{"formula": "UAsTe", "sg": "P4/nmm", "xc": "r2SCAN meta-GGA", "D(E) averaged from about 0.2 eV below to about 0.2 eV above E_F [states/eV per atom]": 0.971, "spin polarization P close to the Fermi level [%]": 85.40, "shear modulus (VRH average) [GPa]": 39.74, "aggregate Young's modulus Y (VRH) [GPa]": 100.2, "c11 [GPa]": 124.5, "c12 [GPa]": 49.78}
{"formula": "Co4AgSn5", "sg": "P4/mmm", "xc": "r2SCAN meta-GGA", "D(E) averaged from about 0.2 eV below to about 0.2 eV above E_F [states/eV per atom]": 0.328, "spin polarization P close to the Fermi level [%]": -2.18, "largest on-site spin moment [Bohr magnetons]": 1.011}
{"formula": "WHf4N4", "sg": "#87", "xc": "MS2", "D(E) averaged from about 0.2 eV below to about 0.2 eV above E_F [states/eV per atom]": 0.174}
{"formula": "Ni2PdCoSi4", "sg": "#6", "case": "-1.5% biaxial strain in the (001) plane", "xc": "HSE06 hybrid DFT", "D(E) averaged from about 0.2 eV below to about 0.2 eV above E_F [states/eV per atom]": 0.155}
{"formula": "SrMg2Au2Pb2", "sg": "R-3m", "xc": "optB88-vdW", "D(E) averaged from about 0.2 eV below to about 0.2 eV above E_F [states/eV per atom]": 0.309}
{"formula": "Al4Ni2WTi", "sg": "#25", "xc": "GGA-PBEsol", "D(E) averaged from about 0.2 eV below to about 0.2 eV above E_F [states/eV per atom]": 0.616}
{"formula": "GaZn2Ni", "sg": "#194", "xc": "HSE06 hybrid DFT", "D(E) averaged from about 0.2 eV below to about 0.2 eV above E_F [states/eV per atom]": 0.193}
{"formula": "Fe5Si", "sg": "#12", "case": "spins ferromagnetic", "xc": "OFR2", "D(E) averaged from about 0.2 eV below to about 0.2 eV above E_F [states/eV per atom]": 0.684, "spin polarization P close to the Fermi level [%]": 12.10, "largest on-site spin moment [Bohr magnetons]": 2.300}
{"formula": "SnAlTi6C2", "sg": "#225", "xc": "SOGGA", "D(E) averaged from about 0.2 eV below to about 0.2 eV above E_F [states/eV per atom]": 0.685}
{"formula": "PdTa5", "sg": "#123", "xc": "WC", "D(E) averaged from about 0.2 eV below to about 0.2 eV above E_F [states/eV per atom]": 0.987}
{"formula": "Al4Cu3Ru", "sg": "#123", "xc": "BLYP", "D(E) averaged from about 0.2 eV below to about 0.2 eV above E_F [states/eV per atom]": 0.353}
{"formula": "Ni3Pt4Mn", "sg": "#139", "xc": "TASK", "D(E) averaged from about 0.2 eV below to about 0.2 eV above E_F [states/eV per atom]": 0.831, "spin polarization P close to the Fermi level [%]": -60.74, "largest on-site spin moment [Bohr magnetons]": 4.024}
{"formula": "Bi2PbSr", "sg": "#123", "case": "on the lattice of SrGaBi2", "xc": "TM", "D(E) averaged from about 0.2 eV below to about 0.2 eV above E_F [states/eV per atom]": 0.597, "average Fermi velocity [10⁵ m/s]": 7.255}
{"formula": "Ni3Ir3Ge2Si2", "sg": "#8", "xc": "DFT-LDA", "D(E) averaged from about 0.2 eV below to about 0.2 eV above E_F [states/eV per atom]": 0.594}
{"formula": "Ag2LiMg3", "sg": "#123", "xc": "HSE06 hybrid DFT", "D(E) averaged from about 0.2 eV below to about 0.2 eV above E_F [states/eV per atom]": 0.257}
{"formula": "Cr2GdGe2", "sg": "#139", "xc": "r2SCAN meta-GGA", "D(E) averaged from about 0.2 eV below to about 0.2 eV above E_F [states/eV per atom]": 0.384, "spin polarization P close to the Fermi level [%]": -17.10, "largest on-site spin moment [Bohr magnetons]": 6.835}
{"formula": "Pd5MnSi", "sg": "#123", "xc": "TPSS", "D(E) averaged from about 0.2 eV below to about 0.2 eV above E_F [states/eV per atom]": 0.356, "spin polarization P close to the Fermi level [%]": 15.92, "largest on-site spin moment [Bohr magnetons]": 3.916}
{"formula": "D019 GaFe3", "xc": "TASK", "D(E) averaged from about 0.2 eV below to about 0.2 eV above E_F [states/eV per atom]": 0.626, "spin polarization P close to the Fermi level [%]": -44.38, "largest on-site spin moment [Bohr magnetons]": 2.606, "experimental value": "GaFe3 (Fm-3m): ordered moment = 1.5 μB (for Fe, 298 K, site A)"}
{"formula": "NiMo7", "sg": "#10", "xc": "HSE12s", "D(E) averaged from about 0.2 eV below to about 0.2 eV above E_F [states/eV per atom]": 0.602}
{"formula": "Pb3Hg2Te5", "sg": "R-3m", "xc": "r2SCAN meta-GGA", "D(E) averaged from about 0.2 eV below to about 0.2 eV above E_F [states/eV per atom]": 0.179}
{"formula": "Hf3Fe4In", "sg": "R-3m", "xc": "vdW-DF2", "D(E) averaged from about 0.2 eV below to about 0.2 eV above E_F [states/eV per atom]": 1.056}
{"formula": "Sn4Ag2Pd", "sg": "#166", "xc": "r2SCAN meta-GGA", "D(E) averaged from about 0.2 eV below to about 0.2 eV above E_F [states/eV per atom]": 0.425}
{"formula": "NbS", "sg": "P-6m2", "xc": "r2SCAN+rVV10+SOC", "D(E) averaged from about 0.2 eV below to about 0.2 eV above E_F [states/eV per atom]": 0.594, "average Fermi velocity [10⁵ m/s]": 5.828}
{"formula": "AlCo2Si2", "sg": "#164", "xc": "r2SCAN meta-GGA", "D(E) averaged from about 0.2 eV below to about 0.2 eV above E_F [states/eV per atom]": 0.284, "shear modulus (VRH average) [GPa]": 113.2, "aggregate Young's modulus Y (VRH) [GPa]": 284.8, "c11 [GPa]": 345.7, "c12 [GPa]": 98.10, "c13 [GPa]": 113.1}
{"formula": "TiHf3Te8", "case": "ultrathin sheet", "xc": "r2SCAN meta-GGA", "D(E) averaged from about 0.2 eV below to about 0.2 eV above E_F [states/eV per atom]": 0.263}
{"formula": "Pb2CoVO6", "sg": "Fm-3m", "case": "on the lattice of Pb2CoNbO6", "xc": "PBEsol+SOC", "D(E) averaged from about 0.2 eV below to about 0.2 eV above E_F [states/eV per atom]": 0.529, "largest on-site spin moment [Bohr magnetons]": 2.592, "maximum absolute local orbital moment [Bohr magnetons]": 0.118}
{"formula": "IrSn2", "sg": "Fm-3m", "case": "+1.5% biaxial strain in the (110) plane, other dimensions held", "xc": "MS1", "D(E) averaged from about 0.2 eV below to about 0.2 eV above E_F [states/eV per atom]": 0.438, "average Fermi velocity [10⁵ m/s]": 7.533, "elastic strain energy [meV atom⁻¹]": 8.043, "average of the two in-plane principal stresses (tension taken as positive) [GPa]": 4.324}
{"formula": "TaSi2", "sg": "#12", "case": "-3% uniaxial strain along [001], other dimensions held", "xc": "r2SCAN meta-GGA", "D(E) averaged from about 0.2 eV below to about 0.2 eV above E_F [states/eV per atom]": 0.530, "elastic strain energy [meV atom⁻¹]": 11.97, "stress along the uniaxial loading direction (positive for tension) [GPa]": -8.037}
{"formula": "BaGe2", "sg": "#164", "xc": "GGA-PBEsol", "D(E) averaged from about 0.2 eV below to about 0.2 eV above E_F [states/eV per atom]": 0.163, "average Fermi velocity [10⁵ m/s]": 4.413}
{"formula": "In3BN2P2", "sg": "P3m1", "case": "-3.6% biaxial strain in the (0001) plane, other dimensions held", "xc": "MS1", "D(E) averaged from about 0.2 eV below to about 0.2 eV above E_F [states/eV per atom]": 0.108, "elastic strain energy [meV atom⁻¹]": 34.64, "average of the two in-plane principal stresses (tension taken as positive) [GPa]": -9.219}
{"formula": "Al4Ni", "sg": "#87", "case": "+2.4% biaxial strain in the (001) plane", "xc": "DFT-LDA", "D(E) averaged from about 0.2 eV below to about 0.2 eV above E_F [states/eV per atom]": 0.418}
{"formula": "Au6NiBi", "sg": "P4/mmm", "case": "on the lattice of Pd6NiBi", "xc": "r2SCAN meta-GGA", "D(E) averaged from about 0.2 eV below to about 0.2 eV above E_F [states/eV per atom]": 0.341, "shear modulus (VRH average) [GPa]": 29.94, "aggregate Young's modulus Y (VRH) [GPa]": 86.68, "c11 [GPa]": 297.6, "c12 [GPa]": 265.5, "c13 [GPa]": 265.5}